At the r2SCAN+rVV10 level, atomic Cl adsorbed on hydroxylated β-Ga2O3(010), with 5.8 terminal OH and 5.8 bridging OH per nm² (coverage 0.73 per nm²) shows a shortest Cl(adsorbate)-Ga(surface) bond length of 2.43 Å and a shortest hydrogen bond donated by surface O-H groups, H···Cl distance of 2.22 Å.